crystal; space group; case; theory; remark; result
Rb₂ZnTe₂; Ibam, orthorhombic; Se replacing Te (Se(Te)), 1-in-12 replacement; PBEsol+D3; doubtful: it includes the strain energy of another functional's geometry; energy of substitution -0.54 eV
Ga₂AsSb; Cm, monoclinic; Zn replacing Ga (Zn(Ga)) (site 4 of 8), 1-in-24 replacement; PET-OMat-S (machine-learned potential); -; energy of substitution 0.39 eV
PtNiGa; C2/m, monoclinic; -; HSE; doubtful: it includes the strain energy of another functional's geometry; ΔHf -0.58 eV per atom
Cd2OS; Cm; (010) surface, 9.7 Å film; HISS; -; theoretical lowest direct bandgap 2.529 eV
Sn₁₁Si; C2, monoclinic; -; SCAN0; -; theoretical VBM–CBM gap 1.02 eV
Au₂Ag; Pnma, orthorhombic; neutral antisite Ag on the Au sublattice (Ag(Au)) (site 2 of 2), 24-atom supercell; GGA-PBEsol; -; DOS within ~0.4 eV of EF 0.262 states/eV per atom
Hf5ZrO2; C2; -; BLYP; doubtful: it includes the strain energy of another functional's geometry; ΔHf -1.35 eV per atom
(110)-oriented CaLaCuGa surface; F4̄3m, cubic; slab thickness = 10.2 Å; r²SCAN; -; WF 3.01 eV
Cu₂ZnGeSe₄; I4̄, tetragonal; -; GGA-PBEsol; -; ΔHf -0.34 eV per atom
(112̄0)-oriented InSbSe₂ surface; R3̄m, rhombohedral; slab thickness = 18.7 Å; HSEsol; -; WF 4.20 eV
Zr₄FeGa; P4/mcc, tetragonal; neutral Zr vacancy (V(Zr)), 24-atom supercell, referenced to the pure elements; r²SCAN; -; defect formation energy 2.89 eV
Ca₄H₃F₅; P4̄3m, cubic; -; r²SCAN0; -; median optical transition energy E_med 13.08 eV